DFT results

crystal; symmetry; system; functional; remark; result
RuPt6Ni; P4/mmm; -; r²SCAN; -; "density of states within about 0.2 eV of the Fermi level 1.078 states/eV per atom; spin polarisation near the Fermi level -4.43 %; largest spin moment on one atom 1.963 μB"
ordered Hf0.5Ti0.5F3; Fm-3m; -; PBEsol+DMFT; -; "largest lasting moment of a d shell in the paramagnet 1.971 μB; largest instantaneous moment of a d shell 1.998 μB"
Ta3Nb3W4Mo4; Amm2; Amm2 configuration, 33% heteroatomic pairs; SOGGA; -; density of states within about 0.4 eV of the Fermi level 0.639 states/eV per atom
HgF; Fm-3m; -; LDA; doubtful: it includes the strain energy of another functional's geometry; energy relative to the I4/mmm structure 399.4 meV/atom
TaPd; P4/nmm; -1% [100] uniaxial strain; MS-PBEl; -; "density of states within about 0.2 eV of the Fermi level 0.506 states/eV per atom; mean Fermi velocity 4.765 10⁵ m/s; energy relative to the unstrained cell 0.650 meV/atom; uniaxial stress, positive in tension -1.133 GPa"
MgHg7S5Se3; P3m1; -; r²SCAN; -; "density 7.020 g/cm³; mean distance to the nearest neighbour 2.566 Å; lattice constant a 4.245 Å; lattice constant c 27.67 Å; mean distance from the Hg site to its 4 nearest neighbours 2.607 Å"
Al6N5P; R3; -; PBEsol; -; "elastic constant C13 88.24 GPa; elastic constant C33 298.5 GPa; elastic constant C44 81.89 GPa; Poisson's ratio (Hill average) 0.267; Vickers hardness (empirical estimate) 14.00 GPa; longitudinal speed of sound in a polycrystal 9.712 km/s"
Au2GeTe3; Imm2; -; PET-OMat-S (machine-learned potential); -; "shear modulus (Hill average) 12.12 GPa; Young's modulus (Hill average) 33.47 GPa; Poisson's ratio (Hill average) 0.381; longitudinal speed of sound in a polycrystal 2.896 km/s; transverse speed of sound in a polycrystal 1.272 km/s; elastic Debye temperature 135.5 K"
Hf3VCo4; P4/mmm; -; LDA; -; net moment 0.00 μB per atom
GaAl3P2As2; Amm2; -1.6% biaxial strain in the (010) plane; GFN1-xTB (tight binding); -; "energy relative to the unstrained cell 4.672 meV/atom; mean in-plane stress, positive in tension -2.171 GPa"
LaCrCl2F4; I4/mmm; spins alternating (101) planes; r²SCAN; -; "largest spin moment on one atom 2.539 μB; energy relative to the ferromagnetic start -1.24 meV per Cr atom"
Zn5Sc3; Cmmm; -; r²SCAN; -; elastic Debye temperature 357.1 K
LaHfSbO6; P312; +0.5% (11-20) biaxial strain; HSE06; -; "onset of strong absorption (10 per μm) 6.087 eV; reflectance at 589 nm 9.091 %; refractive index at 589 nm 1.863; extinction coefficient at 589 nm 0.000; refractive index at 193 nm 2.363; extinction coefficient at 193 nm 0.280"
CsHg; Pm-3m; -; vdW-DF3-opt2; -; "density of states within about 0.2 eV of the Fermi level 1.173 states/eV per atom; mean Fermi velocity 4.708 10⁵ m/s"
Zn2Hg2STe3; P3m1; -; r²SCAN; -; "elastic constant C44 13.06 GPa; Poisson's ratio (Hill average) 0.341; longitudinal speed of sound in a polycrystal 3.251 km/s; transverse speed of sound in a polycrystal 1.595 km/s; elastic Debye temperature 172.5 K"
Hf3IrHg2Al3; P-62m; external pressure of 12 GPa; r²SCAN; -; volume 17.1 Å³ per atom